[DFT-r2SCAN] wurtzite SiGe (P63mc), (0001) in-plane biaxial strain of +1.2%: average volume per atom = 21.7 A^3/atom
[MACE-MPA-0 (machine-learned potential)] LuAgSSe (R-3m): average volume per atom = 22.8 A^3/atom
[optB88-vdW] Zn2SCl2 (P-3m1): average volume per atom = 19.6 A^3/atom
[DFT (LDA)] ScTi2InC (P4/mmm): average volume per atom = 15.4 A^3/atom
[MACE-MPA-0 (machine-learned potential)] Pb5GeSe6 (C2/m): average volume per atom = 29.0 A^3/atom
[BEEF-vdW] AsSe5F (P1) (remark: doubtful: it relaxed to a cell whose proportions differ from the given one's by over 8%): average volume per atom = 31.7 A^3/atom
[DFT-PBEsol] RhIn6 (P4/mmm): average volume per atom = 23.4 A^3/atom
[DFT-PBEsol] TiCu2Ag (P4mm): average volume per atom = 13.8 A^3/atom
[DFT (LDA)] AgCd2AlTe4 (I-42m): average volume per atom = 30.6 A^3/atom
[DFT-PBEsol] Co3Ni2 (C2/m): average volume per atom = 10.4 A^3/atom
[GAM] HgZn2Te3 (Imm2): average volume per atom = 33.9 A^3/atom
[DFT-HSE06] Ru3Zn2Si (P2/m): average volume per atom = 13.0 A^3/atom
[TM] YPtAu2 (P4/mmm): average volume per atom = 18.6 A^3/atom
[DFT-HSE06] K2RhO2F (P-3m1): average volume per atom = 13.8 A^3/atom
[r2SCAN+rVV10] SnGeSeTe (P21/m), -1% axial strain in the [010] direction: average volume per atom = 28.1 A^3/atom
[OFR2] InAlN2 (P3m1), (11-20) in-plane biaxial strain of +0.5%: average volume per atom = 13.0 A^3/atom
[DFT-r2SCAN] B3PAsSb (Cm): average volume per atom = 14.3 A^3/atom
[DFT-r2SCAN] InGa5As6 (P31m): average volume per atom = 23.6 A^3/atom
[DFT-PBEsol] CsGeSbI6 (P312), under 2 GPa pressure: average volume per atom = 40.9 A^3/atom
[DFT (LDA)] CaCu2Se2 (P-3m1): average volume per atom = 18.3 A^3/atom
[DFT-HSE06] Ag2CdGeTe4 (I-42m): average volume per atom = 32.4 A^3/atom
[rev-vdW-DF2] Ti2HfN3 (Immm): average volume per atom = 10.3 A^3/atom
[r2SCAN+SOC] LaYSeS (Cm): average volume per atom = 24.7 A^3/atom
[optB86b-vdW] HfPtZn2 (Fm-3m): average volume per atom = 15.4 A^3/atom